First-principles data

## ZnGeO3 in Pca2_1, temperature: 300
Boltzmann equation in r2SCAN results
r2SCAN direction-averaged lattice thermal conductivity κL at 300 K: 5.35 W/m-K
lattice contribution to the thermal conductivity along the least conducting axis at 300 K, calculated by solving the BTE with the r²SCAN functional: 5.30 W/m-K
κL anisotropy (max/min) at 300 K from the r²SCAN phonon BTE: 1.03
mean relative phonon linewidth at 300 K (r2SCAN): 2.6 %
off-diagonal share of the lattice thermal conductivity at 300 K from r2SCAN Boltzmann transport: 19.03 %

## Be4MoO7 in P6_3mc, temperature: 300
Boltzmann equation in r2SCAN results
r2SCAN direction-averaged lattice thermal conductivity κL at 300 K: 29.3 W/m-K
lattice contribution to the thermal conductivity along the least conducting axis at 300 K, calculated by solving the BTE with the r²SCAN functional: 28.24 W/m-K
κL anisotropy (max/min) at 300 K from the r²SCAN phonon BTE: 1.11
mean relative phonon linewidth at 300 K (r2SCAN): 0.7 %
off-diagonal share of the lattice thermal conductivity at 300 K from r2SCAN Boltzmann transport: 1.76 %

## Pd6ThO8 in Fm-3m, temperature: 300
Boltzmann equation in r2SCAN results
r2SCAN direction-averaged lattice thermal conductivity κL at 300 K: 32.9 W/m-K
lattice contribution to the thermal conductivity along the least conducting axis at 300 K, calculated by solving the BTE with the r²SCAN functional: 32.92 W/m-K
κL anisotropy (max/min) at 300 K from the r²SCAN phonon BTE: 1.00
average phonon linewidth-to-frequency ratio at 300 K from the Boltzmann transport equation with r2SCAN: 0.23 %
off-diagonal share of the lattice thermal conductivity at 300 K from r2SCAN Boltzmann transport: 0.68 %

## CsIn(TeO3)BrCl in P-1, temperature: 300
Boltzmann equation in r2SCAN results
r2SCAN direction-averaged lattice thermal conductivity κL at 300 K: 0.50 W/m-K
lattice contribution to the thermal conductivity along the least conducting axis at 300 K, calculated by solving the BTE with the r²SCAN functional: 0.34 W/m-K
κL anisotropy (max/min) at 300 K from the r²SCAN phonon BTE: 2.10
average phonon linewidth-to-frequency ratio at 300 K from the Boltzmann transport equation with r2SCAN: 6.53 %
off-diagonal share of the lattice thermal conductivity at 300 K from r2SCAN Boltzmann transport: 34.17 %

## HfW3O8 in P3m1, temperature: 300
Boltzmann equation in r2SCAN results
r2SCAN direction-averaged lattice thermal conductivity κL at 300 K: 15.0 W/m-K
lattice contribution to the thermal conductivity along the least conducting axis at 300 K, calculated by solving the BTE with the r²SCAN functional: 11.72 W/m-K
κL anisotropy (max/min) at 300 K from the r²SCAN phonon BTE: 1.42
average phonon linewidth-to-frequency ratio at 300 K from the Boltzmann transport equation with r2SCAN: 0.81 %
off-diagonal share of the lattice thermal conductivity at 300 K from r2SCAN Boltzmann transport: 1.27 %

## ZnAlReN4 in I-4, temperature: 300
Boltzmann equation in r2SCAN results
r2SCAN direction-averaged lattice thermal conductivity κL at 300 K: 30.3 W/m-K
lattice contribution to the thermal conductivity along the least conducting axis at 300 K, calculated by solving the BTE with the r²SCAN functional: 26.50 W/m-K
κL anisotropy (max/min) at 300 K from the r²SCAN phonon BTE: 1.43
average phonon linewidth-to-frequency ratio at 300 K from the Boltzmann transport equation with r2SCAN: 1.13 %
off-diagonal share of the lattice thermal conductivity at 300 K from r2SCAN Boltzmann transport: 0.32 %

## Mg2AlNbO6 in R3, temperature: 300
Boltzmann equation in r2SCAN results
r2SCAN direction-averaged lattice thermal conductivity κL at 300 K: 8.4 W/m-K
lattice contribution to the thermal conductivity along the least conducting axis at 300 K, calculated by solving the BTE with the r²SCAN functional: 7.47 W/m-K
κL anisotropy (max/min) at 300 K from the r²SCAN phonon BTE: 1.18
average phonon linewidth-to-frequency ratio at 300 K from the Boltzmann transport equation with r2SCAN: 1.90 %
off-diagonal share of the lattice thermal conductivity at 300 K from r2SCAN Boltzmann transport: 5.00 %

## GeRe2O6 in P-31m, temperature: 300
Boltzmann equation in r2SCAN results
r2SCAN direction-averaged lattice thermal conductivity κL at 300 K: 37.7 W/m-K
lattice contribution to the thermal conductivity along the least conducting axis at 300 K, calculated by solving the BTE with the r²SCAN functional: 34.48 W/m-K
κL anisotropy (max/min) at 300 K from the r²SCAN phonon BTE: 1.14
average phonon linewidth-to-frequency ratio at 300 K from the Boltzmann transport equation with r2SCAN: 0.40 %
off-diagonal share of the lattice thermal conductivity at 300 K from r2SCAN Boltzmann transport: 0.00 %

## RuBO3 in R-3c, temperature: 300
Boltzmann equation in r2SCAN results
remark: without scattering by spins
r2SCAN direction-averaged lattice thermal conductivity κL at 300 K: 49.4 W/m-K
lattice contribution to the thermal conductivity along the least conducting axis at 300 K, calculated by solving the BTE with the r²SCAN functional: 46.50 W/m-K
κL anisotropy (max/min) at 300 K from the r²SCAN phonon BTE: 1.09

## YSbO4 in P2/c, temperature: 300
Boltzmann equation in r2SCAN results
r2SCAN direction-averaged lattice thermal conductivity κL at 300 K: 7.4 W/m-K
lattice contribution to the thermal conductivity along the least conducting axis at 300 K, calculated by solving the BTE with the r²SCAN functional: 5.63 W/m-K
κL anisotropy (max/min) at 300 K from the r²SCAN phonon BTE: 1.53
average phonon linewidth-to-frequency ratio at 300 K from the Boltzmann transport equation with r2SCAN: 1.50 %
off-diagonal share of the lattice thermal conductivity at 300 K from r2SCAN Boltzmann transport: 4.31 %

## ScGeAsO6 in P312, temperature: 300
Boltzmann equation in r2SCAN results
r2SCAN direction-averaged lattice thermal conductivity κL at 300 K: 17.0 W/m-K
lattice contribution to the thermal conductivity along the least conducting axis at 300 K, calculated by solving the BTE with the r²SCAN functional: 12.74 W/m-K
κL anisotropy (max/min) at 300 K from the r²SCAN phonon BTE: 1.50
average phonon linewidth-to-frequency ratio at 300 K from the Boltzmann transport equation with r2SCAN: 0.96 %
off-diagonal share of the lattice thermal conductivity at 300 K from r2SCAN Boltzmann transport: 1.69 %

## NaTmF4 in P3, temperature: 300
Boltzmann equation in r2SCAN results
r2SCAN direction-averaged lattice thermal conductivity κL at 300 K: 2.4 W/m-K
lattice contribution to the thermal conductivity along the least conducting axis at 300 K, calculated by solving the BTE with the r²SCAN functional: 2.24 W/m-K
κL anisotropy (max/min) at 300 K from the r²SCAN phonon BTE: 1.21
mean relative phonon linewidth at 300 K (r2SCAN): 3.7 %
off-diagonal share of the lattice thermal conductivity at 300 K from r2SCAN Boltzmann transport: 20.00 %

## In2Ga3O6N in R3m, temperature: 300
Boltzmann equation in r2SCAN results
r2SCAN direction-averaged lattice thermal conductivity κL at 300 K: 20.8 W/m-K
lattice contribution to the thermal conductivity along the least conducting axis at 300 K, calculated by solving the BTE with the r²SCAN functional: 14.58 W/m-K
κL anisotropy (max/min) at 300 K from the r²SCAN phonon BTE: 1.64
average phonon linewidth-to-frequency ratio at 300 K from the Boltzmann transport equation with r2SCAN: 1.35 %
off-diagonal share of the lattice thermal conductivity at 300 K from r2SCAN Boltzmann transport: 1.40 %

## BeBON in R3m, temperature: 300
Boltzmann equation in r2SCAN results
r2SCAN direction-averaged lattice thermal conductivity κL at 300 K: 399.0 W/m-K
lattice contribution to the thermal conductivity along the least conducting axis at 300 K, calculated by solving the BTE with the r²SCAN functional: 257.77 W/m-K
κL anisotropy (max/min) at 300 K from the r²SCAN phonon BTE: 1.82
average phonon linewidth-to-frequency ratio at 300 K from the Boltzmann transport equation with r2SCAN: 0.11 %
off-diagonal share of the lattice thermal conductivity at 300 K from r2SCAN Boltzmann transport: 0.10 %

## Cs2PbSi in I-42d, temperature: 300
Boltzmann equation in r2SCAN results
r2SCAN direction-averaged lattice thermal conductivity κL at 300 K: 0.20 W/m-K
lattice contribution to the thermal conductivity along the least conducting axis at 300 K, calculated by solving the BTE with the r²SCAN functional: 0.19 W/m-K
κL anisotropy (max/min) at 300 K from the r²SCAN phonon BTE: 1.06
average phonon linewidth-to-frequency ratio at 300 K from the Boltzmann transport equation with r2SCAN: 7.68 %
off-diagonal share of the lattice thermal conductivity at 300 K from r2SCAN Boltzmann transport: 47.45 %

## Zn4SnP4 in P-4m2, temperature: 300
Boltzmann equation in r2SCAN results
r2SCAN direction-averaged lattice thermal conductivity κL at 300 K: 4.22 W/m-K
lattice contribution to the thermal conductivity along the least conducting axis at 300 K, calculated by solving the BTE with the r²SCAN functional: 3.73 W/m-K
κL anisotropy (max/min) at 300 K from the r²SCAN phonon BTE: 1.20
average phonon linewidth-to-frequency ratio at 300 K from the Boltzmann transport equation with r2SCAN: 2.16 %
off-diagonal share of the lattice thermal conductivity at 300 K from r2SCAN Boltzmann transport: 8.99 %

## HfNiSi in F-43m, temperature: 300
Boltzmann equation in r2SCAN results
r2SCAN direction-averaged lattice thermal conductivity κL at 300 K: 30.0 W/m-K
lattice contribution to the thermal conductivity along the least conducting axis at 300 K, calculated by solving the BTE with the r²SCAN functional: 29.96 W/m-K
κL anisotropy (max/min) at 300 K from the r²SCAN phonon BTE: 1.00
average phonon linewidth-to-frequency ratio at 300 K from the Boltzmann transport equation with r2SCAN: 0.46 %
off-diagonal share of the lattice thermal conductivity at 300 K from r2SCAN Boltzmann transport: 0.13 %

## w-AlN, temperature: 300
Boltzmann equation in r2SCAN results
r2SCAN direction-averaged lattice thermal conductivity κL at 300 K: 337.0 W/m-K
lattice contribution to the thermal conductivity along the least conducting axis at 300 K, calculated by solving the BTE with the r²SCAN functional: 311.45 W/m-K
κL anisotropy (max/min) at 300 K from the r²SCAN phonon BTE: 1.12
average phonon linewidth-to-frequency ratio at 300 K from the Boltzmann transport equation with r2SCAN: 0.20 %
off-diagonal share of the lattice thermal conductivity at 300 K from r2SCAN Boltzmann transport: 0.00 %
observed: thermal conductivity = 2.5 W/(cm K) (single crystal, 300 K, grown by sublimation)